Crystal & Space group & Method & Computed smallest direct gap [eV] \\
\hline
SiSn & P63mc & vdW-DF-cx & 0.181 \\